- rhombohedral strontium zirconium trioxide (space group R3̄): hybrid DFT (HSE06) calculated band-gap energy 6.33 eV
- CuBeTiPN4 (space group I-4): DFT (r2SCAN) calculated band-gap energy 1.66 eV
- tetragonal Ca₄SiO₂ (space group P4/nmm): DFT (r2SCAN) calculated band-gap energy 0.26 eV
- monoclinic AgRuS₃ (space group P2₁): r2SCAN+rVV10 calculated band-gap energy 0.00 eV